DFT results

Ir(CH$_2$CHCH$_2$)$_2$ on the silicon-terminated IrSi(011) surface, Miller index referred to axes b < a < c
functional: RPBE//rev-vdW-DF2
remark: the same calculation in rev-vdW-DF2 missed its lab check
reaction energy of formation from solid iridium, gaseous CH$_4$ and gaseous H$_2$: 6.82 eV

COH adsorbed on Al/Ir-terminated IrAl(110)
functional: RPBE//rev-vdW-DF2
remark: the same calculation in rev-vdW-DF2 missed its lab check
formation energy w.r.t. CH$_4$(g) + H$_2$O(g) + H$_2$(g): 1.93 eV

Ru(CH3C(CH)C(CH2)CH3)(CO)3 adsorbed on Ru/Si-terminated CsCl-type RuSi(110)
functional: r²SCAN+rVV10//rev-vdW-DF2
remark: the same calculation in rev-vdW-DF2 missed its lab check
formation energy taking Ru(s), CH$_4$(g), H$_2$O(g) and H$_2$(g) as the reference states: 10.89 eV

substitutional F at the O site in a-InGaZnO with In:Ga:Zn = 1:1:4, O site, originally CN = 4 with r(O–Zn) = 1.97, 1.97 Å and r(O–In) = 2.08, 2.48 Å, E$_C$ − E$_F$ = 0, w.r.t. ½F$_2$ and ½O$_2$
functional: r2SCAN
remark: a learned potential made the glass; not checked against measurements; one site in one model; in a larger cell the conduction band may take its electrons
defect formation energy E^f[X^q] for q = -1: 0.82 eV

CHCHCHCC adsorbed on Mo(111)
functional: r²SCAN+rVV10//rev-vdW-DF2
remark: the same calculation in rev-vdW-DF2 missed its lab check
ΔE$_{form}$ (ref. CH$_4$(g) and H$_2$(g)): 4.22 eV

Co(NO)(ads) on CoSi(100) with Co/Si termination
functional: r²SCAN+rVV10//rev-vdW-DF2
remark: the same calculation in rev-vdW-DF2 missed its lab check; the slab's lower magnetic state isn't used
formation energy taking Co(s), NH$_3$(g), H$_2$O(g) and H$_2$(g) as the reference states: 2.75 eV

cyclo[CH(SiH$_2$)CHCHCHCH](ads) on CoSi$_2$(111), Si-terminated
functional: RPBE//rev-vdW-DF2
remark: the same calculation in rev-vdW-DF2 missed its lab check
formation energy w.r.t. SiH$_4$(g) + CH$_4$(g) + H$_2$(g): 6.70 eV

TaBr2 adsorbed on Si-terminated TaSi2(10-12)
functional: rev-vdW-DF2
remark: this method missed its lab check
reaction energy of formation from solid tantalum, gaseous HBr and gaseous H$_2$: -3.12 eV